Computed values

[MoO(H2PO4)(OH)2(H2O)2] dissolved in water, distorted octahedral, doublet, ligand bound by 1 phosphoryl O, protonated at phosphoryl O ×2; ligand, in any protonation state: phosphate / B3LYP-D4/C-PCM with no outer waters / bond length Mo–O(phosphoryl) 2.053 angstrom / Mo–O(oxido) bond length 1.681 angstrom / length of the shortest Mo–OH bond 1.929 angstrom / largest Mo–O(hydroxido) bond distance 1.949 angstrom / shortest molybdenum–water bond length 2.173 angstrom / longest Mo–water bond distance 2.424 angstrom
1L CdCl2 on 1L ZrSe2 with parallel alignment and AbC-AbC stacking order, anion positions in capital letters, lowest plane first, strained to remove the lattice mismatch / rev-vdW-DF2 with spin-orbit coupling (remark: not checked against measurements) / Ev(Γ) vs. top-surface vacuum level -5.581 eV / contribution of layer 1 from the bottom to the valence band maximum 100 % / contribution of layer 2 from the bottom to the valence band maximum 0.00 % / CBM energy at the M point referenced to the top-surface vacuum level -5.261 eV / contribution of layer 1 from the bottom to the conduction band minimum 99 % / contribution of layer 2 from the bottom to the conduction band minimum 1 %
bare rutile SnO2(110), ordered monolayer of the phosphonic acid C11H23O3P (R-PO(OH)2 → RPO3H* + H*, R = undec-10-enyl, H* on a surface anion), 2-molecule cell, 4.66 molecules/nm² / rev-vdW-DF2 (remark: this kind of calculation missed its lab check; sensitive to the slab's thickness; such changes were mostly too negative; not every molecule is bonded to the surface; protons moved, so the layer isn't quite the equation's product) / WF shift vs. uncoated substrate (flat-band vacuum-level step) -1.78 eV
C (Fd-3m, #227), B_C–Ge_C center, charge 0, spin 1/2, about C3v symmetry, nucleus: C with 4 C at 1.52 to 1.55 Å, 5.35 Å from the atom with the most spin, mean of 3 alike / r2SCAN on HSE06 geometries (remark: in a test radical the isotropic part was over 25% off the all-electron value) / isotropic ¹³C hyperfine coupling constant 3.70 MHz / dipolar part of the ¹³C hyperfine interaction, (A∥ − A_iso)/2 1.11 MHz
a free-standing (-111) film of 6 cation layers cut from monoclinic (P21/c) ZrO2, bare, doped with 1 Y for Zr and 1 interstitial H per 44 Å² cell, dopants in the middle layers / r2SCAN+rVV10 (remark: not checked against measurements) / doping energy with bixbyite Y2O3 and H2O as reservoirs and monoclinic ZrO2 as product phase -0.023 eV per Y / unsigned change in vacuum-level step relative to the undoped film 0.14 eV
ferroelectric Pca2_1 ZrO2(001) film sandwiched between W(110) electrodes under short-circuit conditions, 8 cation planes thick, bcc W strained to fit the film, abrupt single-domain model, polarization counted from cubic fluorite, with 1/2 O removed for each outermost cation at its top interface, polarized away from the top interface / TASK on r2SCAN+rVV10 geometries (remark: the same calculation in HSE06 missed its lab check) / n-type SBH (polarization away from the interface) 1.66 eV / Schottky barrier for electrons ΦBn (P toward the contact) 2.23 eV / depth of the valence-band maximum below the electrode Fermi level (P away from the interface) 3.46 eV / depth of the valence-band maximum below the electrode Fermi level (P toward the interface) 2.89 eV
amorphous-phase Ga2O3, hydroxyl's H at interstitial H (charge -1; with two electrons trapped on metals) / LAK on r2SCAN geometries (remark: such values missed their lab check, which had only other elements; a learned potential made the glass; some sites may ionize in a larger cell; most sites include a lasting rearrangement of the glass) / ²H nuclear quadrupole coupling constant C_Q (mean absolute value, 34 sites) 0.234 MHz / lowest absolute value of C_Q(²H) across 34 sites 0.112 MHz / highest absolute value of C_Q(²H) across 34 sites 0.308 MHz / ²H C_Q magnitude std. dev. (1σ, 34 sites) 0.050 MHz / ²H NQCC magnitude abs(C_Q), averaged over the 29 sites where its O is bonded to 2 Ga 0.234 MHz / ²H NQCC magnitude abs(C_Q), averaged over the 3 sites where its O is bonded to 3 Ga 0.212 MHz
Ru (P63/mmc, #194), Mn-H pair (Mn on Ru's site and interstitial H), 96-site cell, d_pair = 1.91 Å, 4 host neighbors in common, CN(H–Ru) = 5 / DFT-r2SCAN (remark: the functionals find different magnetic states; this functional magnetizes the host in some of these cells, perhaps spuriously) / local magnetic moment on Mn 3.18 μ_B / local magnetic moment on H 0.00 μ_B
amorphous 4:1:1 indium-gallium-zinc oxide, nearest metal to an H on metal at interstitial H (charge -1) / HSE06 ΔSCF on r2SCAN geometries (remark: not checked against measurements; a learned potential made the glass; some sites aren't minima in HSE06; some sites include a lasting rearrangement of the glass; most sites probably have a lower form) / In 3d binding energy shift scatter (1σ, 15 sites where the selected atom is In) 0.19 eV
monoclinic ZrO2 (P21/c, #14), N_O–Ta_Zr center, charge +1, spin 1/2, on the O site with 3 Zr at a mean 2.09 Å, about C1 symmetry, nucleus: Zr with 6 O at 2.06 to 2.25 Å and 1 N at 2.18 Å, 2.18 Å from the atom with the most spin / DFT-HSE06 (remark: hardly checked against measurements for such a metal; this charge is never the stable one; the isotropic part is numerically unsure by about 3 MHz; the isotropic part lacks core polarization) / smallest-magnitude principal value of the ⁹¹Zr hyperfine tensor 9.55 MHz / zirconium-91 principal hyperfine coupling (intermediate in magnitude) 13.3 MHz / ⁹¹Zr principal hyperfine coupling constant of largest magnitude 14.0 MHz
monoclinic HfO2, S_O–Zr_Hf center, charge -1, spin 1/2, on the O site with 3 Hf at a mean 2.08 Å, about C1 symmetry, nucleus: Hf with 7 O at 2.05 to 2.27 Å, 3.16 Å from the atom with the most spin / r2SCAN on HSE06 geometries / atomic spin population (Voronoi partitioning) 0.110 electrons
the gas-phase silylation IrCl3 + SiHCl3 → Ir(SiCl3)Cl2 + HCl / ωB97X-D3(BJ) / ΔS‡ for the triplet channel referenced to the isolated reactants (T = 298 K, p = 1 bar) -168.5 J/(mol K) / zero-point component of ΔH‡ for the S = 1 pathway vs. separated reactants -6.5 kJ mol⁻¹